Computed values

Crystal; Symmetry; Case; Functional; Result
MoNb4Ta2C7; R-3m; -; BEEF-vdW; density of electronic states g(E) within roughly 0.4 eV on either side of the Fermi level 0.403 states/eV per atom
Ga4ZnMn5; P4/mmm; (110) facet, film 7.6 angstroms in thickness; HSE06; "density of electronic states g(E) within roughly 0.2 eV on either side of the Fermi level 0.340 states/eV per atom; spin polarization ratio near the Fermi energy -9.88 %; maximum local spin moment 4.315 μ_B"